DFT results

At the r2SCAN level, orthorhombic Ca6GaZn2 (Immm) shows a volume of 30.4 Å³ per atom. According to r2SCAN, triclinic Ba4O26Ti11 (P1) has a hole mass (at 16° from the normal to the bc plane) of 6.5 m_e, a hole mass (at 3° from c) of 8.9 m_e and a hole mass (normal to the ac plane) of 41 m_e. According to r2SCAN, cubic Co4MnSe8 (F-43m) has a plasma frequency of 1.23 eV, a rms Fermi velocity of 2.54 ×10⁵ m/s, a resistivity times mean free path of 99.7 ×10⁻¹⁶ Ω m² and a spin polarisation of current of 100 %. At the r²SCAN shifted to the HSE06 gap level, trigonal BrO8PaS2 (P-3m1) shows a refractive index at long wavelengths of 1.99, an electronic permittivity of 3.97, a refractive index at 589 nm of 2.16, a birefringence at long wavelengths of 0.257, a birefringence at 589 nm of 0.431 and an onset of direct absorption at 1 per μm of 2.65 eV.